DFT results

trigonal ordered InTe0.25Se0.25S0.5 (space group P3m1), neutral v_{Se} defect, 32-atom cell, from the pure elements / r²SCAN+rVV10 / defect formation energy 2.70 eV